Simulation summary

| Compound | Symmetry | Theory | Atomic volume [Å³/atom] |
|---|---|---|---|
| InMoO4 | No. 109 | HSE12 | 12 |
| Zn2PtBaSi | No. 107 | MS0 | 20 |
| ZnHg2Cd2Se5 | No. 160 | BEEF-vdW | 30 |
| BiRuSe | No. 14 | r2SCAN | 21 |
| InCsBr2 | No. 166 | mBEEF | 44 |
| YBr3 | C2/m | rVV10 | 34 |
| IrHfSi2 | No. 31 | HSE12s | 15 |
| GeNH6F | No. 160 | PBEsol+D3 | 10 |